{"compound": "ammonium tetraborohydridoaluminate", "space_group": "Fddd", "method": "r2SCAN+rVV10", "hydrostatic pressure coefficient of the energy gap [meV/GPa]": -220, "theoretical bandgap volume deformation potential αV [eV]": 2.30, "bulk modulus B [GPa]": 10.5}
{"compound": "copper(II) oxysulfate", "space_group": "Pnnm", "method": "r²SCAN", "theoretical band gap Eg [eV]": 0.7}
{"compound": "Fe6AlSi5", "space_group": "Immm", "method": "r²SCAN", "Fe 3d PDOS at EF (states/eV/Fe atom)": 0.17, "Al 3p PDOS at EF (states/eV/Al atom)": 0.046, "Si 3p PDOS at EF (states/eV/Si atom)": 0.042}
{"compound": "Rh2Y2Ca", "space_group": "P4/mbm", "method": "r²SCAN", "unscreened free-electron (Drude) plasma energy [eV]": 2.92, "minimum Drude plasma frequency over polarization directions [eV]": 2.64, "first (lowest) plasmon energy [eV]": 9.97, "negative of the ratio of the real to the imaginary part of the permittivity at 633 nm": 0.01, "solar absorptance αs (opaque) [%]": 44, "visible light transmission (VLT) through a 10 nm film [%]": 29}
{"compound": "WV8Nb3", "space_group": "P3m1", "method": "r²SCAN", "smallest vanadium–vanadium separation d_min [Å]": 2.47, "nearest-neighbour bond length d(Nb–V) [Å]": 2.86, "nearest-neighbour bond length d(V–W) [Å]": 2.86}
{"compound": "Pd2MnF8", "space_group": "C2/c", "method": "r2SCAN+U", "shear modulus of elasticity [GPa]": 14.2, "elastic modulus [GPa]": 36.9, "negative ratio of transverse to axial strain": 0.29, "volumetric mass density [g/cm^3]": 4.57, "bulk modulus B [GPa]": 18.2, "Ranganathan–Ostoja-Starzewski anisotropy index": 5.8}
{"compound": "Mn2SrP4", "space_group": "I4/mmm", "method": "r²SCAN", "volume [Å3/atom]": 18}
{"compound": "InLa2Rb3O6", "space_group": "C2/m", "method": "r2SCAN shifted to the HSE06 gap", "direct absorption onset at α = 1 μm⁻¹ [eV]": 4.58, "theoretical E_onset − Eg [eV]": 0.37, "direct absorption onset at α = 10 μm⁻¹ [eV]": 5.13, "coefficient of direct absorption for 589 nm light [per μm]": 0.00, "η_max of an ideal 0.5 μm thick solar cell (direct transitions only) [%]": 0.0}